Simulation summary

Q: What does r²SCAN give for a Zn atom (bonded to 4 O; to 5 O without the defect; 2.20 Å from the defect) at an O vacancy (charge +2; the missing O was bonded to 1 In, 1 Ga and 2 Zn; nearest metals Zn at 2.2 Å, Zn at 2.4 Å, In at 2.4 Å, Ga at 3.0 Å and In at 3.6 Å) in non-crystalline InGaZnO4 (remark: not checked against measurements; a learned potential made the glass; includes a lasting rearrangement of the glass; without the cell's charged background, about 0.2 eV higher per unit of positive charge; with the core hole its sign may differ)?
A: The initial-state ΔBE(Zn 1s) vs. the Zn mean in the defect-free film is 0.35 eV and the initial-state chemical shift of the Zn 1s XPS binding energy from the same atom's defect-free value is 0.32 eV.